First-principles data

Compound & Space group & Theory & E_f [eV atom⁻¹] \\
\hline
triclinic sodium magnesium aluminum sulfide (NaMg3AlS5) & P1 & r2SCAN+rVV10 & -1.5 \\
trigonal Mo3As2O12 & P31m & DFT-PBE & -1.7 \\
rhombohedral K3Sb2Te3 & R3 & r2SCAN+rVV10 & -0.7 \\
K9Mn2As2F7 & I4/mmm & DFT-r2SCAN & -2.2 \\
tetragonal rubidium platinum chloride (Rb2PtCl5) & P4/mmm & HSEsol & -1.4 \\
Cs2AuInBr6 & Fm-3m & DFT-r2SCAN & -1.2 \\
U4Rh2C3 & P4/mmm & DFT-PBE & -0.3 \\
trigonal cesium lead bismuth antimonide (Cs3Pb3BiSb2) & P3m1 & DFT-r2SCAN & -0.4 \\
Rb3Ag3P2 & R-3m & DFT-HSE06 & -0.4 \\
NbS2Cl2 & C2/m & HSEsol & -1.2 \\
cubic cesium thallium bromide (CsTlBr3) & Fm-3m & DFT-r2SCAN & -1.3 \\
trigonal potassium barium bismuth chloride (KBaBiCl6) & P-31c & r2SCAN+rVV10 & -2.0 \\
monoclinic SbNS2F6 & C2/m & r2SCAN+D4 & -1.6 \\
rhombohedral calcium mercury oxide (CaHgO2) & R-3m & r2SCANh & -1.9 \\
Cs2PdI5Br & Fmm2 & DFT-r2SCAN & -1.0 \\
monoclinic Sr2MnPoO6 & P2_1/c & r2SCAN+U & -2.3 \\